Crystal & Space group & Method & Calculated VBM–CBM gap [eV] \\
\hline
KClF4 & I4/mcm & r2SCAN & 4.01 \\
KTlHgSnTe$_{4}$ & I222 & r2SCAN+rVV10 & 0.99 \\
BaV(AsO$_{4}$)$_{2}$ & C2/m & HSE06 & 3.05 \\
InGaF$_{6}$ & P-31c & HSE06 & 6.89 \\
KSbO3 & Pn-3 & HSE06 & 3.88 \\
MgAl2O4 & R3m & HSE06 & 6.66 \\
SrEuVO2Br2 & I4mm & HSE06 & 1.97 \\
Ca$_{3}$MgNi & C2/m & r2SCAN & 0.00 \\
Ag$_{3}$Al$_{2}$F$_{9}$ & R-3c & HSE06 & 4.45 \\
KAgCeF$_{6}$ & P-3 & r2SCAN & 0.91 \\
Tl$_{2}$MoI$_{4}$Cl$_{2}$ & P-1 & r2SCAN+U+rVV10 & 0.55 \\
HfNF & R-3m & HSE06 & 3.64 \\